Simulation summary

According to PBEsol, a neutral Zn-site vacancy in Zn4SnSiO8 [I-4, no. 82] (28 atoms per supercell) has a net spin moment of the cell of 2 μB and a largest spin moment on one atom of 0.257 μB.
According to PBE, a neutral Al-on-P antisite (site 1 of 2) in Al2AsP [P3m1] (32-atom cell) (remark: doubtful: the moment doesn't fit the electron count, so bands are partly filled on this k-mesh) has a net spin moment of the cell of 0.620 μB and a largest spin moment on one atom of 0.066 μB.